Computed values

PBE gives Sb4Ga4P5As3 (space group Cm) a ρ of 4.674 g cm⁻³, a nearest-neighbor distance averaged over all atoms of 2.489 Å, an a-axis length of 16.45 Å, a b-axis lattice constant of 8.001 Å, a c lattice constant of 6.622 Å and a lattice angle β of the conventional cell of 111.0 degrees.
optB88-vdW predicts that WRuIrCo (space group Pmmm) (uniaxially strained by +1.5% along [100], zero transverse strain) (remark: without LO-TO splitting) has a highest optical phonon frequency at Γ of 219 1/cm.
PBE predicts that VS (space group R-3m) has a ρ of 4.456 g cm⁻³, a nearest-neighbor distance averaged over all atoms of 2.501 Å, an a-axis length of 3.680 Å, a c lattice constant of 7.913 Å and a mean bond length between the S site and its 6 nearest neighbours of 2.501 Å. When VS (hexagonal, P63/mmc) is measured, the density is 4.89 g/cm³ (theoretical density).
LDA gives In2AsP (space group P-4m2) a formation energy of 0.06 eV/atom.
PBE0 gives InGaScAlO6 (space group Cm) a calculated direct band gap of 5.446 eV.
rigid-ion Morse (force field) gives MgZnSi2O6 (space group R3) (+1.5% biaxial strain in the (10-10) plane) a strain-induced change in total energy of 4.369 meV/atom and a mean biaxial stress (tension positive) of 4.831 GPa.
PBE+D3(BJ) predicts that GeF2 (space group Pnma) (under biaxial strain of -1.5% in the (010) plane) has a strain-induced change in total energy of 1.455 meV/atom and a mean biaxial stress (tension positive) of -0.480 GPa.
r2SCAN predicts that a sheet of Sb2SeTe2 has a VBM depth below vacuum of 5.13 eV.